Simulation summary

Ir [Fm-3m], unsupported (111) film with a thickness of 0.67 nm, made, 3 atomic layers, 300 K, current along [10-1] by PBEsol + non-self-consistent spin-orbit coupling on rescaled r²SCAN geometries (remark: not checked against measurements) => ballistic conductance normalised to width 17.3 G₀/nm, ballistic electrical conductance divided by cross-section area 2.02 ×10¹⁵ S/m², ballistic conductance per unit area relative to bulk 1.04, bulk-normalized conductivity (CRTA, same τ as bulk) 0.701